Simulation summary

Q: What does AM05 give for Ir₅Ru₇ (P3m1)?
A: The electronic DOS in a window of about ±0.4 eV centered on the Fermi energy is 0.860 states/eV per atom.

Q: What does PBEsol give for Cu₆SnTeS₈ (F4̄3m)?
A: The electronic DOS in a window of about ±0.4 eV centered on the Fermi energy is 0.534 states/eV per atom.

Task: estimate the PBEsol+D3(BJ) result for C₂₆H₁₂Cl₄GaSe₁₄ (P2₁/m) (in the C₂₆H₁₂Cl₄GaS₁₄ lattice).
Answer: electronic DOS in a window of about ±0.4 eV centered on the Fermi energy 0.051 states/eV per atom

Task: estimate the r2SCAN result for V₂MoSi₅C₈ (R3m).
Answer: electronic DOS in a window of about ±0.4 eV centered on the Fermi energy 0.352 states/eV per atom